At the transition-state theory on rev-vdW-DF2//r2SCAN+rVV10 level, the reaction C3H9OSi* + H2 → C3H10OSi + H* at a full inhibitor layer of (dimethylamino)trimethylsilane (bound by SiMe3(NMe2) + H* → SiC3H9* + C2H7N; 3.4 per nm²) on amorphous TiO2 with 4.1 OH/nm² (1.46 nm² cell, gas at 10 Pa) (remark: r2SCAN+rVV10 missed its lab check on layers' densities and losses; one patch of a glass that a learned potential made) shows a log₁₀ of the net reaction rate per surface site (s⁻¹) at 150 °C, side reactions ignored of -18.3, a log₁₀ of the net reaction rate per surface site (s⁻¹) at 250 °C, side reactions ignored of -14.2, a log₁₀ of the net reaction rate per surface site (s⁻¹) at 350 °C, side reactions ignored of -11.4 and a log₁₀ of the net reaction rate per surface site (s⁻¹) at 450 °C, side reactions ignored of -9.4.
At the transition-state theory on rev-vdW-DF2//r2SCAN+rVV10 level, the reaction [C2H3O2]* + HfCp(NMe2)3 → NMe2* + [C2H3O2]Hf(C5H5)(NMe2)2* (HfCp(NMe2)3 = (cyclopentadienyl)tris(dimethylamido)hafnium) at a full inhibitor layer of acetic acid (bound by AcOH → C2H3O2* + ½ H2; 7.4 per nm²), less one molecule per cell, on clean W(110) (1.48 nm² cell, gas at 10 Pa) (remark: not checked against measurements; from a constrained structure, not a true saddle; the final products' energy is unknown; with estimated vibrations) shows a log₁₀ of the net reaction rate per surface site (s⁻¹) at 150 °C, side reactions ignored of -81.1, a log₁₀ of the net reaction rate per surface site (s⁻¹) at 250 °C, side reactions ignored of -67.0 and a log₁₀ of the net reaction rate per surface site (s⁻¹) at 350 °C, side reactions ignored of -57.3.